Computed values

formula & symmetry & functional & result \\
\hline
Zr$_4$FeCoP$_2$ & No. 6 & DFT (r2SCAN) & cell volume per atom 16.9 Å³/atom \\
Na$_2$Pa$_2$ZrSe$_6$ & No. 12 & r²SCAN+rVV10 & V$_{zz}$ at the Na nucleus -0.16 ×10²¹ V/m²; Na quadrupolar asymmetry parameter η$_Q$ 0.01; magnitude of e²qQ/h at the Na site 0.393 MHz; highest zero-field quadrupole resonance frequency of the Na nuclei 0.197 MHz; V$_{zz}$ at the Zr nucleus 2.35 ×10²¹ V/m²; Zr quadrupolar asymmetry parameter η$_Q$ 0.74 \\
AgGaAl$_{14}$ & No. 38 & DFT (r2SCAN) & interband contribution to ε$_2$ at 3 eV 6.7; interband contribution to ε$_2$ at 5 eV 1.5 \\
Ba$_2$Zn$_3$In$_4$Al & No. 115 & DFT (r2SCAN) & cell volume per atom 25.7 Å³/atom \\
Sc2PdAl & P4/mmm & DFT (r2SCAN) & ħω_p 4.09 eV; Fermi velocity v$_F$ (rms) 5.43 ×10⁵ m/s; resistivity–mean free path product (ρλ) 16.6 ×10⁻¹⁶ Ω m²; minimum plasma energy ħω_p 3.65 eV; maximum plasma energy ħω_p 4.29 eV; ρλ along the most favorable axis 14.9 ×10⁻¹⁶ Ω m² \\
CaZn$_2$Ti$_2$O$_7$ & No. 44 & hybrid DFT (HSE06) & calculated minimum direct band gap 4.85 eV; calculated electronic band gap E$_g$ with SOC included 4.31 eV \\
Co$_8$Ga & No. 139 & DFT (r2SCAN) & ħω_p 5.46 eV; Fermi velocity v$_F$ (rms) 4.74 ×10⁵ m/s; resistivity–mean free path product (ρλ) 10.3 ×10⁻¹⁶ Ω m²; minimum plasma energy ħω_p 5.02 eV; maximum plasma energy ħω_p 6.25 eV; ρλ along the most favorable axis 6.57 ×10⁻¹⁶ Ω m² \\
Y$_3$Ni$_7$As$_4$ & No. 12 & DFT (r2SCAN) & interband contribution to ε$_2$ at 3 eV 12; interband contribution to ε$_2$ at 5 eV 8.2 \\